Calculated properties

## ordered Ga₀.₅Al₀.₅P₀.₂₅As₀.₇₅ (Fmm2, no. 42)
PET-OMat-S (machine-learned potential) results
atomic volume: 22.9 Å³/atom

## Sc3CoRuNi (I4/mmm)
r2SCAN meta-GGA results
remark: doubtful: a missing or small moment may come from starting with too little spin, or none
atomic volume: 15.6 Å³/atom

## Ca₃Cd (Pm3̄m, no. 221)
HSE06 hybrid DFT results
atomic volume: 35.3 Å³/atom

## ordered Ba₀.₅Sr₁.₅MgAsP (Cm, no. 8)
PET-OMAD-S (machine-learned potential) results
atomic volume: 28.1 Å³/atom

## NaRhS2 (P-3m1)
r2SCAN+D3(BJ)-ATM results
atomic volume: 17.5 Å³/atom

## MgZn2O3 (P3m1), +3% biaxial strain in the (0001) plane
PET-OMAD-S+D3(BJ) (machine-learned potential) results
atomic volume: 12.0 Å³/atom

## Ta₂WNbC₂ (Pm, no. 6)
PET-OMat-S (machine-learned potential) results
atomic volume: 13.7 Å³/atom

## GeSiO4 (Cmmm), at 3 GPa
r2SCAN meta-GGA results
atomic volume: 8.5 Å³/atom

## SrRh₂SiAs (I4mm, no. 107)
optB88-vdW results
atomic volume: 18.9 Å³/atom

## stannite Cu₂ZnSiTe₄, -0.75% axial strain in the [110] direction
GGA-PBEsol results
atomic volume: 25.9 Å³/atom

## BaSr2CaO4 (P4/mmm)
r2SCAN meta-GGA results
atomic volume: 17.6 Å³/atom

## In₅N₂As₃ (R3m, no. 160), at p = 3 GPa
r2SCAN+SOC results
atomic volume: 22.0 Å³/atom

## Ba2CdTeO6 (R-3), +1.2% biaxial strain in the (0001) plane
r2SCAN meta-GGA results
atomic volume: 14.9 Å³/atom

## BaVN3 (Cmcm)
r2SCAN+SOC results
atomic volume: 15.6 Å³/atom

## ordered Mg₀.₇₅Zn₀.₂₅O (Pmm2, no. 25), at p = 4 GPa
rigid-ion Morse (force field) results
atomic volume: 10.9 Å³/atom

## Pt₂AuMg₃ (P4/mmm, no. 123), at p = 3 GPa
vdW-DF-C09 results
atomic volume: 15.8 Å³/atom